Computed values

Calculations on gaseous InMe(OiPr) (name: isopropoxo(methyl)indium) with binary-encounter-Bethe (BEB) theory on G0W0 levels//ωB97X-D3(BJ) (remark: not checked against measurements) yield a total cross section for ionization by electron impact at 50 eV of 17.8 Å², a total cross section for ionization by electron impact at 70 eV of 18.9 Å², a total cross section for ionization by electron impact at 100 eV of 18.4 Å², a total cross section for ionization by electron impact at 200 eV of 14.9 Å², a total cross section for ionization by electron impact at 500 eV of 8.93 Å² and a total cross section for ionization by electron impact at 1000 eV of 5.47 Å².